First-principles data

formula, symmetry, system, functional, remark, result, experiment
Ba2OHI, C2/m, -, PBEsol, -, lowest optical phonon at the zone centre (negative if imaginary) 35.04 cm⁻¹, -
Sc₈C₅, C2/m, "Zr on the Sc site (site 2 of 3), 1 of 16 replaced", r2SCAN, -, substitution energy -0.2 eV, -
TaNb7As2P6, Cm, "neutral P vacancy (site 1 of 6), 32-atom cell", PBEsol, -, density of states within about 0.4 eV of the Fermi level 0.369 states/eV per atom, -
La₄Sb₃O₄, C2, -, r2SCAN, -, density of states within about 0.4 eV of the Fermi level 0.161 states/eV per atom, -
Ba2CuGeSi2, Fmmm, "neutral Cu vacancy, 24-atom cell, from the pure elements", r2SCAN, -, formation energy 1.1 eV, -
In8Bi7P, Imm2, -, HSE06, doubtful: it includes the strain energy of another functional's geometry, energy of mixing from InBi and InP in the P42/mnm structure 32.04 meV/atom, -
Pt₈Ta, I4/mmm, -, PBEsol, -, formation energy -0.4 eV per atom, -
Al2Se5, C2/m, "sheet, 2 layers", N12-SX, -, ionization energy 5.8 eV, -
AlF₃, Pm3̄m, "Ge on the Al site, 1 of 16 replaced", evGW0@r2SCAN, -, calculated widest gap near the Fermi level 5.999 eV; calculated gap between filled and empty levels 4.879 eV, undoped AlF3 (R-3c): band gap 11.0 eV (approximate value)
HfY₂As₃, C2/m, -, BEEF-vdW, -, volume 23 Å³ per atom, -
Ag4SnSe5, I4/m, -, HSE06, doubtful: it includes the strain energy of another functional's geometry, formation energy -0.1 eV per atom, -
Rh₃ZrGe₂, P6₃/mmc, -, MACE-MPA-0 (machine-learned potential), without LO-TO splitting, highest zone-center phonon 236 cm⁻¹, -
Li2BeSiTe4, I-4, -, r2SCAN, -, lattice constant a 6.314 Å; lattice constant c 11.06 Å, -
TaMo₂VS₈, Pmm2, "neutral vacancy on the Mo sublattice (site 2 of 2), 24 atoms per supercell, pure elements as reference", BEEF-vdW, doubtful: it includes the strain energy of another functional's geometry, formation energy 4.6 eV, -
LiSb₃O₈, P2₁/c, "Cl on the O site (site 3 of 4), dopant: Cl, 6.25%", r2SCAN, -, lattice constant a 5.723 Å; lattice constant b 4.826 Å; lattice constant c 10.63 Å; mean distance from the doped site to its 3 nearest neighbours 2.407 Å; change in volume per atom 7.478 %, -
GeS₂, I4̄2d, "I on the S site, 1 of 20 replaced", HSE06, -, substitution energy 1.5 eV, -